barium aluminum arsenide Ba₂AlAs, (010) slab, film thickness ~8 Å, plane indexed on the ordered lattice, Ga replacing the outermost Al atoms by LDA → N(E) within ~0.2 eV of EF 0.891 states/eV per atom
VNi2, (001) film, about 8 Å thick by PBEsol → N(E) within ~0.2 eV of EF 1.416 states/eV per atom
Sc₅N₄P(001) slab (I4/m, tetragonal), d_slab = 7.1 Å by PBE → N(E) within ~0.2 eV of EF 0.023 states/eV per atom
SnSi2Ge3 (P3m1) by PBE (remark: doubtful) → N(E) within ~0.2 eV of EF 0.047 states/eV per atom
L12 ZrIr₃(111) slab, d_slab = 9.2 Å by PBEsol → N(E) within ~0.2 eV of EF 1.138 states/eV per atom
tantalum niobium vanadium carbide TaNb₃V₂C₆ (C2/m, monoclinic), (100) facet, d_slab = 9.2 Å by vdW-DF-C09 → N(E) within ~0.2 eV of EF 0.455 states/eV per atom
Co-Ag-Cu-Al compound CoAgCu₂Al₆ (P3m1, trigonal) by PBEsol → N(E) within ~0.2 eV of EF 0.204 states/eV per atom
face-centered cubic Ir by revPBE → N(E) within ~0.2 eV of EF 0.965 states/eV per atom, average electron speed at the Fermi level 7.565 10⁵ m/s
cuprostibite (Cu₂Sb), (001) facet, d_slab = 18.4 Å by r2SCAN+SOC (remark: doubtful) → N(E) within ~0.2 eV of EF 0.355 states/eV per atom
Ti-Mo compound TiMo (Cmmm, orthorhombic) by PBE → N(E) within ~0.2 eV of EF 1.089 states/eV per atom, average electron speed at the Fermi level 4.801 10⁵ m/s
vulcanite (CuTe) (Pmmn) by revPBE+D3(BJ) → N(E) within ~0.2 eV of EF 0.356 states/eV per atom, average electron speed at the Fermi level 6.934 10⁵ m/s
L12 Ni₃Pt(111) slab (Pm-3m, cubic), d_slab = 8.4 Å by revPBE → N(E) within ~0.2 eV of EF 1.635 states/eV per atom, spin polarization near the Fermi level -77.43 %, maximum spin magnetic moment on a single atom 0.826 μ_B
zirconium titanium telluride ZrTiTe₄ (P2/m, monoclinic), 2D sheet, 1L by LDA (remark: doubtful) → N(E) within ~0.2 eV of EF 0.355 states/eV per atom
rock-salt TiC (Fm-3m), (110) surface, 6.1 Å film by PBE → N(E) within ~0.2 eV of EF 0.237 states/eV per atom
1T-PdTe₂(10-10) slab, d_slab = 17.7 Å by RPBE → N(E) within ~0.2 eV of EF 0.426 states/eV per atom
frohbergite (FeTe₂), (010) facet, d_slab = 9.2 Å by PW91 (remark: doubtful) → N(E) within ~0.2 eV of EF 0.801 states/eV per atom
Au(100) slab (I4/mmm, tetragonal), d_slab = 5.1 Å by RPBE → N(E) within ~0.2 eV of EF 0.281 states/eV per atom
hafnium vanadium selenide Hf₂VSe₆ (C2/m, monoclinic), 2D sheet, 1L by LDA → N(E) within ~0.2 eV of EF 0.532 states/eV per atom, spin polarization near the Fermi level 76.06 %, maximum spin magnetic moment on a single atom 1.070 μ_B
ScZn3 (P63/mmc), (0001) surface, 8.8 Å film by PBE (remark: doubtful) → N(E) within ~0.2 eV of EF 0.567 states/eV per atom
Mn-Ni-Al compound MnNiAl₂ (P4/mmm, tetragonal), (110) facet, d_slab = 7.9 Å by PBE → N(E) within ~0.2 eV of EF 0.535 states/eV per atom, spin polarization near the Fermi level -26.39 %, maximum spin magnetic moment on a single atom 2.966 μ_B
zirconium titanium silicide ZrTiSi₂ (Pmc2₁, orthorhombic), (010) facet, d_slab = 5.2 Å by PBE → N(E) within ~0.2 eV of EF 1.244 states/eV per atom
hcp Ni(0001) slab (P6₃/mmc, hexagonal), d_slab = 15.9 Å by PBE → N(E) within ~0.2 eV of EF 1.894 states/eV per atom, spin polarization near the Fermi level -82.45 %, maximum spin magnetic moment on a single atom 0.723 μ_B
Ta2VC3 (Immm), (010) surface, 8.7 Å film by r2SCAN → N(E) within ~0.2 eV of EF 0.343 states/eV per atom
CuAl5 (P2/m), (001) surface, 6.7 Å film by PBE → N(E) within ~0.2 eV of EF 0.532 states/eV per atom
cobalt nickel arsenide CoNiAs₂ (P-3m1, trigonal), (11-20) facet, d_slab = 3.6 Å by PBE → N(E) within ~0.2 eV of EF 0.496 states/eV per atom
CoPt (Pmma), (001) surface, 13.7 Å film by PBEsol → N(E) within ~0.2 eV of EF 1.152 states/eV per atom, spin polarization near the Fermi level -64.00 %, maximum spin magnetic moment on a single atom 1.953 μ_B
titanium sulfide TiS, (11-20) slab, thickness ≈ 11 Å, Te substituted for the outermost S by AM05 → N(E) within ~0.2 eV of EF 0.760 states/eV per atom, spin polarization near the Fermi level 13.18 %, maximum spin magnetic moment on a single atom 0.454 μ_B
Ti-Pb compound Ti₃Pb (P6₃/mmc, hexagonal) by PBEsol → N(E) within ~0.2 eV of EF 1.170 states/eV per atom
ruthenium palladium germanide RuPdGe₂ (P2₁, monoclinic), (100) facet, d_slab = 14.5 Å by PBEsol → N(E) within ~0.2 eV of EF 0.306 states/eV per atom
In, (001) film, about 13 Å thick, with Sb for the outermost In by PBE (remark: doubtful) → N(E) within ~0.2 eV of EF 0.498 states/eV per atom
CoRu, (001) film, about 12 Å thick, with Mn for the outermost Ru by optB88-vdW → N(E) within ~0.2 eV of EF 1.446 states/eV per atom, spin polarization near the Fermi level -0.31 %, maximum spin magnetic moment on a single atom 3.252 μ_B
orthorhombic PtSi(010) slab, d_slab = 3.6 Å by PBE → N(E) within ~0.2 eV of EF 0.605 states/eV per atom